{"compound": "cyclo[C(CHCH₂)CCHCHCH]* on Al-terminated NiAl(100)", "method": "rev-vdW-DF2", "shortest adsorbate-to-substrate C–Al bond distance [Å]": 2.02, "largest C-C bond length inside the adsorbate [Å]": 1.55}
{"compound": "CH₃N(CH)CH₂CH₂N(CH₃)CH₃ on Al-terminated Ni₂Al₃(101̄1)", "method": "rev-vdW-DF2", "shortest adsorbate-to-substrate C–Al bond distance [Å]": 2.03, "shortest adsorbate-to-substrate N–Al bond distance [Å]": 2.19, "max. C-N bond length (adsorbate) [Å]": 1.52, "d(C–C) in the adsorbate [Å]": 1.53}